{"formula": "Ir2SnGeSe8", "sg": "P-1", "xc": "r²SCAN+D3(BJ)", "remark": "doubtful: the cell and its end members may not have kept one structure", "energy of mixing ΔE_mix (reference states: IrSnSe4 and IrGeSe4, both in space group C2/m) [meV atom⁻¹]": 6.301}